| formula | symmetry | system | functional | remark | result |
|---|---|---|---|---|---|
| TiSi2 | Cmcm | Ir migration by the vacancy mechanism, on Si's site, paired with a vacancy of Si, axes a < c < b | PBEsol on r2SCAN geometries | not checked against measurements; activation energies built on it missed their lab check | in-plane migration barrier, (010) plane 1.25 eV; upper bound on the 3D migration barrier 2.53 eV; peak energy of the highest impurity–vacancy exchange step, measured from the most strongly bound impurity–vacancy pair 1.25 eV |
| Ti5Si3 | P63/mcm | Hf migration by the vacancy mechanism, on Ti's site, paired with a vacancy of Ti | optB86b-vdW on r2SCAN geometries | not checked against measurements; a structure wasn't relaxed in its final electronic state; activation energies built on it missed their lab check | activation energy for migration in the [001] direction 2.78 eV; upper bound on the 3D migration barrier 3.61 eV; peak energy of the highest impurity–vacancy exchange step, measured from the most strongly bound impurity–vacancy pair 2.68 eV |
| NbSi2 | P6222, hexagonal | cobalt diffusion by exchange with a vacancy, substituting for Nb, as a complex with a vacant Nb site | PBEsol on r2SCAN geometries | not checked against measurements; an upper bound; activation energies built on it missed their lab check | activation energy for migration in the [001] direction 4.72 eV; upper bound on the 3D migration barrier 4.86 eV; peak energy of the highest impurity–vacancy exchange step, measured from the most strongly bound impurity–vacancy pair 3.40 eV |
| RhAl | Pm-3m | V migration by the vacancy mechanism, on Rh's site, paired with a vacancy of Rh | DFT-r2SCAN | not checked against measurements; an upper bound; activation energies built on it missed their lab check | activation energy for migration in three dimensions 3.63 eV; peak energy of the highest impurity–vacancy exchange step, measured from the most strongly bound impurity–vacancy pair 3.41 eV |